Computed values

r2SCAN run on AgSbTe (space group C2/c, #15) finished: average electron effective mass = 0.20 m_0
vdW-DF3-opt1 run on BiHgLiF6 (space group P3, #143) finished: average electron effective mass = 1.68 m_0
optB88-vdW run on PtSrO3 (space group Cmcm, #63) finished: average electron effective mass = 1.25 m_0
HSE06+D3(BJ) run on AlGaTe3 (space group Cmc21, #36) finished: average electron effective mass = 0.38 m_0
PBEsol run on Pb6SiO8 (space group F-43m, #216) finished: average electron effective mass = 0.43 m_0
r2SCAN run on Lu2YAlO6 (space group R-3) finished: average electron effective mass = 0.49 m_0
MS2 run on SrCaO2 (space group I41/amd) finished: average electron effective mass = 0.54 m_0
r2SCAN+D3(BJ)-ATM run on Hf3CaSrO8 (space group Cm, #8) finished: average electron effective mass = 1.10 m_0
mBEEF run on Ba2PtH4 (space group I4/mmm) finished: average electron effective mass = 0.55 m_0
TASK run on BeSrPH (space group P3m1, #156) finished: average electron effective mass = 0.53 m_0
LDA run on YTeBr (space group Pmmn, #59) finished: average electron effective mass = 0.79 m_0
HISS run on Zn2BeHgS2Se2 (space group P2, #3) finished: average electron effective mass = 0.18 m_0
MGGAC run on B3GaN4 (space group P3m1) (remark: doubtful) finished: average electron effective mass = 1.37 m_0
rVV10 run on Ca2K3F7 (space group I4/mmm, #139) finished: average electron effective mass = 0.57 m_0
r2SCAN+D3(BJ) run on Cs2SbO3F (space group I4mm, #107) (remark: doubtful) finished: average electron effective mass = 0.50 m_0
PBEsol run on Ca4N2HCl (space group R-3m, #166) finished: average electron effective mass = 0.77 m_0
PBEsol run on Sn2ZrBa3O9 (space group P-3m1, #164) finished: average electron effective mass = 0.33 m_0
r2SCAN+D3(BJ) run on CdZnMg2Te4 (space group I-4, #82) finished: average electron effective mass = 0.16 m_0
TASK run on ScYK2Te4 (space group P2/m, #10) (remark: doubtful) finished: average electron effective mass = 0.78 m_0
PBEsol run on Ca3SeC3 (space group P-6m2, #187) finished: average electron effective mass = 1.16 m_0
BEEF-vdW run on Ba2Sn3PbO6 (space group P1) (remark: doubtful) finished: average electron effective mass = 0.83 m_0
PBEsol run on AlGaSb2 (space group Pmm2, #25) (remark: doubtful) finished: average electron effective mass = 0.04 m_0
TASK run on Cu2GaAlO4 (space group P-6m2) finished: average electron effective mass = 0.74 m_0
HSE06+D3(BJ) run on Sn3ZrS8 (space group R-3m, #166) finished: average electron effective mass = 0.40 m_0